Crystal	System	Method	Remark	Reacting Hf-C distance at the transition state [Å]	Reacting C-Cu distance at the transition state [Å]
bare (111) face of copper	reaction HfCp2Me2 → Hf(C5H5)2Me* + Me* (HfCp2Me2 = bis(cyclopentadienyl)dimethylhafnium) at a full inhibitor layer of acetic acid (bound by AcOH → C2H3O2* + ½ H2; 6.7 per nm²), less one molecule per cell,, surface cell area 1.48 nm²	r2SCAN+rVV10	an unconfirmed saddle; the inhibitors move aside, over an unknown barrier	3.69	2.12